Computed values

| formula | symmetry | theory | density of electronic states at ε_F [per eV per atom] |
|---|---|---|---|
| La3Pt2Si4 | C2/m | DFT (r2SCAN) | 0.45 |
| YMgAg₂ | Fm-3m | DFT (r2SCAN) | 0.65 |
| AgCu2PdCl6 | P-1 | r2SCAN+U+rVV10 | 0.25 |
| MnAu5Al2 | Pbam | DFT (r2SCAN) | 0.23 |
| MgNi₄Bi | F-43m | DFT (r2SCAN) | 0.86 |
| TiTa₃Al₂C₂ | P3m1 | DFT (r2SCAN) | 0.34 |
| AcRhRuO6 | P312 | DFT (r2SCAN) | 0.15 |
| Ca2Pd2Al | Fdd2 | DFT (r2SCAN) | 0.45 |
| Zr₂IrZn₆ | P-3m1 | DFT (r2SCAN) | 0.39 |
| Y₃In | Immm | DFT (r2SCAN) | 0.84 |
| Cu₂AgAl₂ | P4/mbm | DFT (r2SCAN) | 0.22 |
| MnNi₄Pt | F-43m | DFT (r2SCAN) | 0.95 |